According to DFT (PBEsol), BaAl₂Si₂ (Cmcm) (after r2SCAN structural relaxation, unit cell with a < c < b) has a mean Fermi velocity of 5.62 ×10⁵ m/s. According to LAK, CaPt2 (P63/mmc) (r2SCAN structure) has a mean Fermi velocity of 4.22 ×10⁵ m/s. According to LAK, Hf2NiP (P21/m) (r2SCAN structure, axes b < a < c) has a mean Fermi velocity of 4.21 ×10⁵ m/s. According to DFT (r2SCAN), Lu2Ni2Al (Immm) (r2SCAN structure, axes a < b < c) has a mean Fermi velocity of 5.22 ×10⁵ m/s. At the LAK level, alpha-tungsten monoboride (I4₁/amd) (r2SCAN-optimized geometry) shows a mean Fermi velocity of 7.69 ×10⁵ m/s. At the DFT (r2SCAN) level, Pd₂Be (I4/mmm) (r2SCAN-optimized geometry) shows a mean Fermi velocity of 9.48 ×10⁵ m/s. According to LAK, zirconium carbosulfide MAX phase (r2SCAN-optimized geometry) has a mean Fermi velocity of 6.44 ×10⁵ m/s. At the LAK level, ullmannite-type PdSbS (r2SCAN-optimized geometry) shows a mean Fermi velocity of 4.42 ×10⁵ m/s. At the DFT (r2SCAN) level, D019 Al₃Y (r2SCAN-optimized geometry) shows a mean Fermi velocity of 7.12 ×10⁵ m/s. At the LAK level, Mg₃Hg (R32) (r2SCAN-optimized geometry) shows a mean Fermi velocity of 7.57 ×10⁵ m/s. According to r2SCAN with spin–orbit coupling, LiBaGe2 (Pnma) (r2SCAN structure, axes b < a < c) has a mean Fermi velocity of 6.57 ×10⁵ m/s. According to DFT (r2SCAN), HfGa (Pbcm) (r²SCAN geometry, cell setting with c < b < a) has a mean Fermi velocity of 3.29 ×10⁵ m/s. At the hybrid DFT (HSE06) level, Cs5Cd2Tl11 (Amm2) (r2SCAN structure, axes a < c < b) shows a mean Fermi velocity of 7.42 ×10⁵ m/s. According to r2SCAN with spin–orbit coupling, CsCl-type ScAg (r2SCAN-optimized geometry) has a mean Fermi velocity of 5.77 ×10⁵ m/s. According to LAK, La₃Cu₄P₄O₂ (I4/mmm) (r2SCAN-optimized geometry) has a mean Fermi velocity of 4.80 ×10⁵ m/s. At the DFT (r2SCAN) level, SnMo6S8 (R-3) (r2SCAN structure) shows a mean Fermi velocity of 1.79 ×10⁵ m/s.